Calculated properties

Crystal	Symmetry	experimental value	Theory	ΔEf [eV/atom]
InTa4Te8	F-43m	-	r²SCAN+rVV10	-0.40
Mg3Cu2AgIn3	P-62m	-	r²SCAN	-0.06
ScAg2Zn10	Fmmm	-	r²SCAN	-0.11
Pd3Cu2Au7	Fmmm	-	r²SCAN	-0.09
Gd(C2O4)Cl·3H2O	P2_1/c	-	r²SCAN+rVV10	-1.57
LiCaYS3	C2/m	-	r²SCAN	-2.19
Na2YVF8	Cmmm	-	r²SCAN+U	-3.53
Cu2MgMn4(PO4)6	P1	-	r²SCAN+U	-2.22
NaAcMo2O8	I-4	-	r²SCAN	-2.64
CsTlV2Br8	R-3	-	r²SCAN+U+rVV10	-1.15
CeMgSn	Pnma	-	r²SCAN	-0.63
Sc4GeTe2Se	P2/m	-	r²SCAN	-1.41
CsRb2IrBr6	Pmmn	-	r²SCAN+rVV10	-1.31
Sr2ZnGa3	Fmmm	-	r²SCAN	-0.50
KTaI3Cl3	R3m	-	r²SCAN+rVV10	-1.27
MoCo2Zn	P4/mmm	-	r²SCAN	0.04
Sc2Pd3In5	Cmc2_1	-	r²SCAN	-0.61
Ba3Pt2Zn4	C2/m	-	r²SCAN	-0.52
Au5GaSn4	P1	-	r²SCAN	-0.09
TlNiSbCl6	P312	-	r²SCAN+U+rVV10	-1.00
Zr2InS	R3m	-	r²SCAN	-1.04
C36H36N2O3Zn	C2	-	r²SCAN+rVV10	-0.12
PbSnV2O8	C2/m	-	r²SCAN	-2.20
Ti3Pt2Ga3	P-62m	-	r²SCAN	-0.73
Mg2ZrNi	P4mm	-	r²SCAN	-0.12
Ca2CuGa2	C2/m	-	r²SCAN	-0.43
La2AuGe3	Imm2	-	r²SCAN	-0.88
LiNbO3	Amm2	LiNbO3 (hexagonal, R3c): formation enthalpy = -1365.2 kJ/mol (298 K)	r²SCAN	-2.71
YTaSn	P4/nmm	-	r²SCAN	-0.47
(C6H10N2)Br2	P-1	-	r²SCAN+rVV10	-0.25
Cu3RuF8	C2	-	r²SCAN	-1.66
BaCa2LaIn4	R-3m	-	r²SCAN	-0.57